Calculated properties

RPBE on rescaled rev-vdW-DF2 geometries predicts that Ge on one Si site 5.1 Å below the Si-terminated C49-TiSi2(021) surface (axes a < c < b) (remark: the same calculation in rev-vdW-DF2 missed its lab check on pure metals; the real surface would probably be partly covered by its own adatoms) has a substitution energy of Ge for Si relative to bulk Ge and bulk Si of 0.35 eV. HSE06 predicts that Ga-site B (BGa) in ordered Ga0.25Al0.75P in P-43m, No. 215 (ordered compound, μi set to the pure elements) (remark: not checked against measurements) has a formation energy for EF in the middle of the band gap of 1.53 eV, a ground-state defect charge for EF − EV = Eg/2 of 0.00 e and a ΔEf(q = 0) with the Fermi energy at the VBM of 1.53 eV. HSE06 on r²SCAN+rVV10 geometries predicts that monolayer PtS2 on a polar monolayer of CuBiP2S6 (√3×√3 on 1×1 cells, rotated by 30°, the polar layer strained to fit, the polar layer's dipole away from PtS2, which lies on its side without the Cu) (remark: not checked against measurements) has a vacuum-aligned CBM of PtS2 (vacuum reference below the polar layer) of -3.967 eV. r²SCAN+rVV10 gives the initially bare NiSi(010) surface (Pnma, shortest axis b) at an adsorbed S coverage of 10.6 nm⁻² (simulation cell with a 1.13 nm² cross-section parallel to the surface) (remark: a rebuilt layer, which a real surface needn't reach; the starting surface has a lower form) an initial mean Bader charge on lifted surface Si with 4 bonds to added S of 0.30 e and a mean Bader charge of lifted surface Si bonded to 4 S from the added atoms, after modification of 2.52 e. r²SCAN with semicore states gives a Zn atom (bonded to 5 O at 2.01 to 2.30 Å) in amorphous ternary oxide containing indium and zinc in a mole ratio of 1 to 3 (defect-free, melt-quenched sample 6) (remark: such values missed their lab check; a learned potential made the glass) a zinc-67 quadrupolar coupling C_Q of -14.7 MHz. PBEsol on r²SCAN geometries predicts that Nb diffusing by the vacancy mechanism in zirconium disilicide in Cmcm, No. 63 (on Zr's site, paired with a Zr vacancy, axes c < a < b) (remark: the same calculation in r2SCAN missed its lab check) has an Ea for diffusion at constant cv of 5.40 eV. LDA predicts that the midway stacking between AbBcBbA BcCaCcB and AbBcBbA CaAbAaC of a parallel MoSi2N4 bilayer (anion sites in capitals, lowest plane first, at a biaxial strain of +4%) (remark: not checked against measurements) has a ΔE relative to AbBcBbA BcCaCcB stacking of 15.01 meV per unit cell and an interlayer spacing d (between the facing atomic planes) of 3.074 angstrom. DD-PBE0 on HSE06 geometries predicts that the Al–W complex (AlZr–WHf) in ordered Hf0.5Zr0.5O2 in Pc, No. 7 (polar orthorhombic phase, Hf and Zr in alternate (001) planes, charge -1, spin 1, about C1 symmetry, nucleus: O with 1 W at 2.10 Å, 2 Zr at 2.15 to 2.27 Å and 1 Hf at 2.25 Å, 2.1 Å from the atom with the most spin) (remark: the sign means little, as η is near 1) has a ¹⁷O quadrupole coupling constant of 1.47 MHz. r²SCAN+rVV10 gives antimony tritelluride in R-3m, No. 166 (tetradymite structure, sheared along [1-100] on (0001), remaining stresses zero) a gap between the layers (at 0% shear strain) of 2.976 Å, a gap between the layers (at 1.4% shear strain) of 2.979 Å, a gap between the layers (at 3.5% shear strain) of 3.016 Å, a gap between the layers (at 4.4% shear strain) of 3.045 Å, a gap between the layers (at 5.2% shear strain) of 3.071 Å and a gap between the layers (at 6.1% shear strain) of 3.100 Å. binary-encounter-Bethe (BEB) theory on Hartree-Fock orbitals with an ωB97M-V threshold predicts that gaseous SiF3(hmds) (name: (bis(trimethylsilyl)amino)trifluorosilane) (remark: this method missed its lab check) has a maximum total electron-impact ionization cross section of 28.3 Å². RPBE on r²SCAN geometries predicts that Sb diffusing by the vacancy mechanism in Al3Ni2 in P-3m1, No. 164 (substitutional on the Al site, paired with V_Al) (remark: the same calculation in r2SCAN missed its lab check; an upper bound) has an Ea for diffusion at constant cv of 0.57 eV. PBEsol on HSE06 geometries predicts that the Nb–Si complex (NbHf–SiHf) in monoclinic hafnium dioxide in P2_1/c, No. 14 (charge 0, spin 1/2, about C1 symmetry, nucleus: Nb with 7 O at 2.01 to 2.27 Å, part of the defect and with the most spin) (remark: transition-metal guests' couplings missed their lab check; the orbital term is left out, and may be large) has an axial part (A∥ − A_iso)/2 of the niobium-93 hyperfine tensor of -91.6 MHz. DLPNO-CCSD(T)/CBS//B3LYP-D4 plus ωB97M-V/SMD solvation gives the aqueous cleavage of the Si-O bond of Si(OSiH3)(OH)2-OSiH3 (a cluster model of SiO2) by HF2⁻ (2 further explicit waters, etchant at 1 mol/L, associative path) (remark: this method missed its lab check) a G(reactant complex) − G(separated reactants) at 25 °C of 15.1 kJ mol⁻¹, a ΔG_TS1 relative to the sum of the isolated reactants (Si–F bond making, T = 25 °C) of 47.2 kJ mol⁻¹, a free energy of intermediate 1 (adduct) at 25 °C with respect to the separated reactants of 34.0 kJ mol⁻¹, a ΔG(IM2) relative to isolated reactants (adduct, T = 25 °C) of 39.1 kJ mol⁻¹, a free energy at 25 °C of the third activated complex (cleavage of the Si-O bond) with the separated reactants taken as zero of 43.0 kJ mol⁻¹ and a relative Gibbs energy of the post-reaction complex (25 °C, separated reactants as zero) of 16.2 kJ mol⁻¹. r2SCAN gives MgZnO2:Ga (space group Pmc2₁) with Ga substituting 12.5% of Mg, [Ga_Mg] = 2.6×10²¹ cm⁻³ (non-SOC calculation, ordered alloy host at its undoped r2SCAN lattice constants, periodic neutral impurity array) (remark: not checked against measurements) a Fermi energy measured from the bottom of the conduction band of 1.559 eV. r2SCAN predicts that interstitial O in the near-interface region of the Al2O3/GaN(0001) system (2.2 Å into the GaN from interface 1, the Ga face, (0001), of GaN against Al2O3, bonded to 4 Ga at charge +2, bonded to 3 Ga at charge -2, Fermi level at the VBM of GaN, against O2 molecules) (remark: one site in one model; not checked against measurements) has a formation energy (q = 0) of 1.23 eV and a formation energy (q = -1) of 3.81 eV. r2SCAN gives an O atom (neighbours Zn at 2.03 Å (which has 4 O), In at 2.07 Å (5 O), In at 2.12 Å (5 O), In at 2.42 Å (4 O); 4.47 Å from the defect) at an O vacancy holding one H (charge 0; as H on metal; the missing O was bonded to 1 In, 1 Ga and 1 Zn; nearest metals Ga at 1.7 Å, Zn at 2.2 Å, In at 2.6 Å, Zn at 3.1 Å and Zn at 3.5 Å) in a-InGaZnO4 at a low density of 5.53 g/cm³ (remark: not checked against measurements; a learned potential made the glass; this form is never the stable one in HSE06) an oxygen-17 isotropic hyperfine coupling (HFC) of -94.0 MHz, a smallest-magnitude principal value of the ¹⁷O hyperfine tensor of -82.0 MHz, an oxygen-17 principal hyperfine parameter A of intermediate magnitude of -83.0 MHz and a largest-magnitude ¹⁷O A-tensor principal component of -116 MHz. r²SCAN ΔSCF predicts that a Zn atom (neighbours O at 1.92, 1.96 and 1.97 Å; H at 1.73 Å; nearest metal Zn at 2.86 Å; 1.73 Å from the defect) at interstitial H (charge -1; as H on metal; nearest metals Zn at 1.7 Å, In at 1.9 Å, Zn at 2.9 Å, Zn at 3.3 Å and Zn at 3.4 Å) in amorphous ternary oxide containing indium and zinc in a mole ratio of 1 to 1 (remark: not checked against measurements; a learned potential made the glass; usually not the lowest form at this charge; includes a lasting rearrangement of the glass; without the cell's charged background, about 0.2 eV higher per unit of positive charge) has a Zn 2p core-level shift (CLS) from the mean Zn binding energy in the pristine film of 0.18 eV. r²SCAN ΔSCF on HSE06 geometries gives a Zr atom (bonded to 6 O at 2.06 to 2.21 Å and 1 F at 2.07 Å; bonded to the added F; 1.6 Å into the orthorhombic Hf0.5Zr0.5O2 from the interface) at an O vacancy with added F (charge +1; 0.7 Å into the orthorhombic Hf0.5Zr0.5O2 from the interface) in a stack of o-phase Hf0.5Zr0.5O2(100) on an amorphous SiO2 layer (remark: atoms' shifts narrowly missed their lab check; one small model of the interface; the alloy is an ordered stand-in) a Zr 3d core-level binding-energy shift relative to the mean line inside the defect-free orthorhombic Hf0.5Zr0.5O2 of 0.46 eV. rev-vdW-DF2 gives an ordered monolayer of the phosphonic acid C7H9O3P (R-PO(OH)2 → RPO3H* + H*, R = benzyl, H* on a surface anion) on bare rutile SnO2(110) (surface density 4.66 molecules per nm², 2 in each cell) (remark: this kind of calculation missed its lab check; sensitive to the slab's thickness; such changes were mostly too negative; not every molecule is bonded to the surface; a proton has passed between the heads, so the equation gives their average form; may be far off, as the layer closes the slab's gap) a change in work function after coating, taken as the vacuum-level step with band bending neglected of -1.28 eV. DD-RSH-CAM predicts that a Na interstitial (Na_i) in orthorhombic antimony(III) selenide in Pnma, No. 62 has a Na–Se nearest-neighbour bond length for charge +1 of 2.88 angstrom. RPBE//r²SCAN+rVV10 gives a neutral Bi atom on Si's site in biaxially strained H-covered Si(001)-(2×1), ε = +3.0% (cell cross-section 2.51 nm² parallel to the surface) (remark: r2SCAN+rVV10 missed its lab check) a sixth-layer segregation energy, referenced to the ninth layer, negative if favourable of -0.01 eV and an energy of segregation from the ninth to the first atomic layer, with the H of that site evolved as ½ H2 gas, negative when favourable of -1.67 eV. r²SCAN+rVV10//rev-vdW-DF2 gives O3 adsorbed on Ir(111) already carrying 2.9 CH2CHCH2 adsorbates per square nanometre (1.03 nm² of surface per periodic cell) (remark: the same calculation in rev-vdW-DF2 missed its lab check on clean surfaces; an adsorbed state may be short-lived; it may split as it lands) an adsorption energy ΔE_ads (exothermic negative) of -3.44 eV. DD-PBE0 on HSE06 geometries gives In-site Os (OsIn) in bixbyite indium sesquioxide (charge +2, spin 3/2, on the In site with 6 O at a mean 2.18 Å, about S6 symmetry, nucleus: O with 4 In at 2.11 to 2.25 Å, 4.01 Å from the atom with the most spin, mean of 6 alike) a Fermi contact hyperfine coupling a_iso of ¹⁷O of -0.63 MHz, an anisotropic part b of the ¹⁷O hyperfine interaction (A∥ = a_iso + 2b) of -0.25 MHz, a ¹⁷O quadrupole coupling constant of 1.74 MHz and a Voronoi spin population of the atom of 0.002 electrons. r²SCAN+rVV10 on rev-vdW-DF2 geometries predicts that an ordered monolayer of the phosphonic acid C6H2F5O3P (R-PO(OH)2 → RPO3H* + H*, R = pentafluorophenyl, H* on a surface anion) on bare GaN(10-10) (2.43 molecules per nm², 2 per cell) (remark: not checked against measurements; protons moved, so the layer isn't quite the equation's product) has a grafting energy per molecule from the vapour onto the ungrafted surface (favourable when negative) of -5.90 eV.